First-principles data

Li₂ZrCl₆ (lithium hexachlorozirconate) in P3̄1m, No. 162 was studied in r2SCAN, where its net spin moment equals 0.0 μB/atom.

Sc₅Zr₅Ga₆ in Amm2, No. 38 was studied in Meep, on r2SCAN, where its WGP extinction ratio at 248 nm equals 31.9 dB and its wire-grid transmission for the passed polarisation at 248 nm equals 44 %.

Within r2SCAN+DMFT at 600 K with a fixed double counting, MnFe₃Al₄ in P4/mmm, No. 123 is found to have a change in resistivity ρ on lowering the assumed scattering rate from Γ to Γ/10 of 15 %, a DMFT-calculated S²/ρ in the PM phase at 600 K of 0.1 μW/(cm K²) and an electronic thermal conductivity κe in the paramagnetic state at 600 K from DMFT of 13.7 W/m-K.

alpha-quartz GeO2 in P3121 was studied in r2SCAN+rVV10, where its D_calc equals 4.39 g cm⁻³, its energy above the convex hull of competing phases equals 102 meV/atom and its cohesive energy equals 5.05 eV atom⁻¹. As measured, it has a density of 4.228 g/cm³ (α-quartz type, 298 K) and a cohesive energy of 4.9094 eV per atom (hexagonal, 0 K).